Simulation summary

LaV0.875Y0.125O3 [P21/c, No. 14], random alloy by r2SCAN+U => mixing energy 21.8 meV/atom, interaction parameter 0.998 eV per shared site, density 6.40 g/cm³, volume above Vegard's law 0.6 %
CaAl2O7B2 [R-3c, No. 167], (01-18) surface, terminated by O over Al, O and O, from the bulk band edges by hybrid DFT (HSE06) => electron affinity 1.87 eV
Mg2Cd2Te3Se [C2], F on Te's site, site 2a at 0 0.26 0, in the growth that favours it most by r2SCAN+rVV10 with HSE06 band edges => formation energy with Fermi level at valence band top (charge +1) 0.20 eV, formation energy with Fermi level at valence band top (charge -1) 3.33 eV
AlY3O6 [Cmc21, No. 36], (010) surface, terminated by 2 O over O, from the bulk band edges by DFT (r2SCAN) => ionization energy 7.20 eV
NiCoSi [Pnma, No. 62], (013) surface, terminated by NiCoSi over NiCoSi by DFT (r2SCAN) => outer atoms move out from slab middle (Ni) -0.02 Å, outer atoms move out from slab middle (Si) 0.00 Å, outer atoms move out from slab middle (Co) -0.15 Å
CdCu2GeSeS3 [Cm, No. 8], nitrogen substituting for selenium by DD-RSH-CAM => transition level above valence band (0/-1) 1.10 eV, transition level below conduction band (0/-1) 0.77 eV
NiAg2SrF6 [P21/c, No. 14], (010) surface, terminated by F over F and AgF, from the bulk band edges by r2SCAN+U => ionization energy 6.32 eV
YbSn [P4/mmm], (101) surface, ending in YbSn over YbSn by DFT (r2SCAN) => surface energy 0.71 J/m2
AlZn2CuSe4 [I-42m, No. 121], vacant copper site by hybrid DFT (HSE06) => transition level above valence band (0/-1) 0.11 eV, transition level below conduction band (0/-1) 2.13 eV
RuZnSr2O6 [C2/m, No. 12], (20-1) surface, terminated by half a layer of Zn over SrO2 by DFT (r2SCAN) => outer atoms move out from slab middle (Zn) -0.61 Å
YCoGa [Pnma], neutral Y vacancy, Y-rich by DFT (r2SCAN) => unrelaxed formation energy 3.46 eV, change of net moment 0.9 μB
SnRu2La5 [I4/mcm, No. 140], (110) surface, terminated by La4Ru2 over Ru and, on the other side, terminated by Ru over 2 La by DFT (r2SCAN) => mean surface energy 0.87 J/m², mean tensile surface stress averaged over directions 0.4 N/m
SiO2 [C2/c, No. 15], (11-2) surface, terminated by O over O, from the bulk band edges by DFT (r2SCAN) => ionization energy 8.67 eV; vs experiment: SiO2 (amorphous): ionisation energy = 9.4 eV
Al2Y6O [Fm-3m, No. 225], (111) surface, terminated by O over Y3Al and, on the other side, terminated by Y3Al over Y3Al by DFT (r2SCAN) => mean surface energy 0.97 J/m², mean tensile surface stress averaged over directions 0.1 N/m
wurtzite ZnO, silver substituting for zinc by hybrid DFT (HSE06) => net spin moment (charge +1) 2 μB, net spin moment (charge 0) 1 μB, net spin moment (charge -1) 0 μB
BaAl2O4 [P6322], O vacancy, site 2c at 1/3 2/3 0.25 by r2SCAN with HSE06 band edges (remark: further charges may be stable; The perfect crystal gains by a distortion that a defect or a carrier set off in another calculation, so it is probably unstable at 0 K, and these numbers are for the undistorted form) => zero phonon line (electron capture at charge +2) 2.89 eV, relaxation energy (electron capture at charge +2) 1.87 eV, mean phonon energy (electron capture at charge +2) 34 meV, lower bound on the Huang Rhys factor (electron capture at charge +2) 54.4, classical barrier to nonradiative capture (electron capture at charge +2) 0.14 eV, emission peak if radiative (electron capture at charge +2) 1.02 eV